Simulation summary

Formula & Space group & Theory & Permittivity at 633 nm (ε1) & Permittivity at 633 nm (ε2) \\
\hline
tetragonal As$_3$In$_4$Se & I-42m & r2SCAN+rVV10 & 7.6 & 0.35 \\
orthorhombic Ag$_5$InMg$_2$ & Pbam & r²SCAN & -17 & 15 \\
orthorhombic CuPd$_5$Y$_6$ & Cmmm & r²SCAN & -5.8 & 9.4 \\
orthorhombic AlCaPd & Imma & r²SCAN & -9.3 & 12 \\
hexagonal Ga$_3$Hf$_3$NiRh$_2$ & P-62m & r²SCAN & 9.0 & 22 \\
tetragonal AgAu$_4$Sc$_5$ & P4/mmm & r²SCAN & -3.0 & 5.6 \\
monoclinic Ca$_2$Cu$_7$Ga$_3$ & P2/m & r²SCAN & -11 & 7.5 \\
Y6Si2AsS3 & C2/m & r²SCAN & 4.9 & 9.1 \\
monoclinic Ga$_2$Mg$_8$Rh & C2/m & r²SCAN & -12 & 28 \\
monoclinic RhTa$_5$ & C2/m & r²SCAN & -8.7 & 30 \\
monoclinic CuIr$_2$Y$_2$ & C2/c & r²SCAN & 2.5 & 20 \\
rhombohedral AlBa$_2$O$_{12}$Te$_3$ & R-3m & r²SCAN & 2.7 & 0.12 \\
rhombohedral Mn$_3$NiZr$_2$ & R-3m & r²SCAN & 0.54 & 22 \\
tetragonal Te$_2$Tm & P4/nmm & r2SCAN+rVV10 & 5.2 & 4.1 \\
orthorhombic AgPt$_5$Zn$_6$ & Cmmm & r²SCAN & -6.9 & 12 \\
tetragonal IrPtVZn & P4mm & r²SCAN & -4.3 & 32 \\